{"compound": "zincblende manganese telluride", "method": "r2SCAN+rVV10", "rms displacement along one axis at 298 K (Mn) [Å]": 0.153, "rms displacement along one axis at 298 K (Te) [Å]": 0.143}
{"compound": "tetragonal AgBaSF", "space_group": "P4/nmm", "system": "K atom occupying a Ba lattice site (K_{Ba}), optimal growth conditions for forming the defect", "method": "r2SCAN with HSE06 band edges", "formation energy with Fermi level in mid gap [eV]": -0.16}
{"compound": "a-Al0.6Ca0.4O0.79N0.34/Si stack", "method": "r²SCAN", "remark": "a learned potential made the glass; this method failed its lab check", "insulator density [g/cm³]": 2.891, "insulator's optical permittivity": 3.334}
{"compound": "trigonal PuScHgO6", "space_group": "P-31c", "method": "r²SCAN", "field gradient Vzz (Hg) [×10²¹ V/m²]": 2.23, "field gradient's asymmetry (Hg)": 0.00, "quadrupole coupling size (Hg) [MHz]": 20.9, "highest NQR line (Hg) [MHz]": 10.5}
{"compound": "orthorhombic AuCs2IF8", "space_group": "Immm", "method": "r²SCAN", "field gradient Vzz (Au) [×10²¹ V/m²]": -17.4, "field gradient's asymmetry (Au)": 0.25}
{"compound": "21H-silicon carbide", "space_group": "P3m1", "system": "electrons as charge carriers", "method": "HSE06 + SOC", "Seebeck coefficient at 600 K (doping 1e+18 per cm³) [μV/K]": -495, "Seebeck coefficient at 600 K (doping 1e+19 per cm³) [μV/K]": -296, "Seebeck coefficient at 600 K (doping 1e+20 per cm³) [μV/K]": -106}
{"compound": "orthorhombic Ni2CoB", "space_group": "Cmcm", "method": "r2SCAN + SOC", "orbital moments (spins along a, Ni) [μB]": 0.012}
{"compound": "vertical ZrSSe/PdSe2 heterostructure of monolayers", "method": "r2SCAN+rVV10", "interface dipole [eV]": 0.078}
{"compound": "CrCo2Zn", "space_group": "P4/mmm", "method": "r²SCAN", "remark": "With all its spins parallel, the crystal lies 16 meV per spin above this order in r2SCAN, which is far less than in the model. So its spins don't follow the model, and none of these values can be relied on", "Curie Weiss temperature [K]": -593}
{"compound": "tetragonal VNbCu6Te8", "space_group": "P-42m", "system": "Gd atom occupying a Cu lattice site (Gd_{Cu}), 2g (0, 0, 0.25), in the defect's most favourable growth limit", "method": "r2SCAN+rVV10 with HSE06 band edges", "remark": "further charges may be stable", "formation energy with Fermi level at valence band top (charge +2) [eV]": 1.76}
{"compound": "monoclinic Au8Ge2Bi", "space_group": "C2/m", "method": "r²SCAN", "field gradient Vzz (Ge) [×10²¹ V/m²]": 4.47}
{"compound": "inverse perovskite Ti3InN(110)/pyrochlore Bi2Ru2O7(110) stack", "method": "r2SCAN+rVV10", "remark": "the work of separation and contact potential missed their lab checks", "contact potential [eV]": -1.03}